First-principles data

Al2SbAs in #25, 3 + 3 superlattice by PET-MAD-S 1.6 (machine-learned potential) -> ΘD (elastic) 323.0 K
Bi2FeRuO6 in #146, 1 + 1 superlattice by MACE-MPA-0 (machine-learned potential) -> ΘD (elastic) 296.6 K
LaScNb2O8 in #8 by SevenNet-l3i5 (machine-learned potential) -> ΘD (elastic) 410.7 K
LiCuTa2O6 in #148, 2 + 2 superlattice by DFT (PBEsol) -> ΘD (elastic) 455.6 K
InGaSb2 in #115, 3 + 3 superlattice by DFT (PBE) (remark: doubtful) -> ΘD (elastic) 186.6 K
Au2AlPbO4 in #164, 1 + 1 superlattice by SevenNet-0 (machine-learned potential) -> ΘD (elastic) 231.4 K
Li2SrTaNbO7 in #107, 1 + 1 superlattice by MACE-MPA-0+D3(BJ) (machine-learned potential) -> ΘD (elastic) 519.3 K
MoWGe2Si2 in Amm2, 1 + 1 superlattice by PET-OMat-S (machine-learned potential) -> ΘD (elastic) 520.7 K
TaNbCN in #156, 2 + 2 superlattice by MACE-MPA-0 (machine-learned potential) -> ΘD (elastic) 479.0 K
In4Al2PNSb4 in #115, 1 + 1 superlattice by PET-MAD-S 1.6 (machine-learned potential) -> ΘD (elastic) 243.8 K
MgFeS2O8 in C2/m, 1 + 1 superlattice by MACE-MPA-0 (machine-learned potential) -> ΘD (elastic) 498.2 K
CuAu-ordered Ga2SbAs in #115, 1 + 1 superlattice by DFT (PBE) (remark: doubtful: the k-mesh, or the interpolation on it, may be too coarse) -> ΘD (elastic) 268.5 K
Hf2NbWO8 in #1, 1 + 1 superlattice by MACE-MPA-0 (machine-learned potential) -> ΘD (elastic) 395.3 K
Ba2AgAuBi2 in #187, 1 + 1 superlattice by PET-OMAD-S (machine-learned potential) -> ΘD (elastic) 170.8 K
TiWV2O8 in #3, 1 + 1 superlattice by PET-OMat-S (machine-learned potential) -> ΘD (elastic) 559.1 K
Al2AsP in R3m, 2 + 2 superlattice by SevenNet-0 (machine-learned potential) -> ΘD (elastic) 407.1 K